Calculated properties

Within r2SCAN on HSE06 geometries, the P_O defect in rock-salt MgO (charge 0, spin 1/2, about D3d symmetry, nucleus: Mg with 6 O at 2.09 to 2.12 Å, 3.61 Å from the atom with the most spin, mean of 2 alike) (remark: the isotropic part lacks core polarization) is found to have a ²⁵Mg Fermi contact term a_iso of 0.49 MHz and an anisotropic ²⁵Mg hyperfine coupling constant b (A∥ = a + 2b) of -0.09 MHz.